DFT results

C₃H₁₂GaN (space group R3m), under an applied pressure of 4 GPa | r2SCAN+D4 (remark: doubtful) | hole mass (harmonic mean over directions) 1.385 m_e